DFT results

Task: estimate the RPBE result for the (10-11) surface of YbCuAl2 in R-3m.
Answer: adsorption energy of C by RPBE 2.47 eV

Task: estimate the RPBE result for the Zr4PTe5 (100) surface in C2/m, No. 12.
Answer: adsorption energy of C by RPBE 4.21 eV

Q: What does RPBE give for the (010) face of nickel monophosphide (NiP) in Pbca, No. 61?
A: The adsorption energy of C by RPBE is 3.474 eV, the adsorption energy of CH3 by RPBE is 0.36 eV and the adsorption energy of C less that of CH3 by RPBE is 3.11 eV.

Task: estimate the RPBE result for Hf8C5 in R-3m, No. 166 (remark: +0.35 eV on another face).
Answer: adsorption energy of C by RPBE -0.40 eV

Q: What does RPBE give for Er2RuZn3 in R-3m?
A: The adsorption energy of C by RPBE is 2.39 eV.

Q: What does RPBE give for the Cu4SrSi2 (010) surface in Cmmm, No. 65?
A: The adsorption energy of C by RPBE is 3.55 eV.

Task: estimate the RPBE result for the cubic NbBaO3 (100) surface.
Answer: adsorption energy of C by RPBE 4.60 eV

Q: What does RPBE give for the Ga2TeSe2 (110) surface in I41md, No. 109 (remark: relaxed again to a volume 14% larger than its try's)?
A: The adsorption energy of C by RPBE is 4.01 eV.

Q: What does RPBE give for the (0001) surface of Sr5In2Al3Sn in P-6m2?
A: The adsorption energy of C by RPBE is 3.70 eV.

Task: estimate the RPBE result for the Heusler SnPd2Tb (110) surface.
Answer: adsorption energy of C by RPBE 2.705 eV, adsorption energy of CH3 by RPBE 0.75 eV and adsorption energy of C less that of CH3 by RPBE 1.95 eV

Q: What does RPBE give for the (10-11) surface of Ni7P4 in P-6m2?
A: The adsorption energy of C by RPBE is 2.916 eV, the adsorption energy of CH3 by RPBE is 0.20 eV and the adsorption energy of C less that of CH3 by RPBE is 2.71 eV.

Task: estimate the RPBE result for cubic Laves phase W2Hf (remark: −0.21 eV on another face).
Answer: adsorption energy of C by RPBE 0.19 eV

Q: What does RPBE give for the BeAg2SiS4 (010) surface in Pc, No. 7?
A: The adsorption energy of C by RPBE is 4.04 eV.

Task: estimate the RPBE result for the Ga5Mn2Hf (114) surface in I4/mmm, No. 139.
Answer: adsorption energy of C by RPBE 2.64 eV

Task: estimate the RPBE result for ScZr2N3 in Immm.
Answer: adsorption energy of C by RPBE 3.10 eV

Q: What does RPBE give for the Co7Ti (111) surface in Fm-3m, No. 225?
A: The adsorption energy of C by RPBE is 1.53 eV.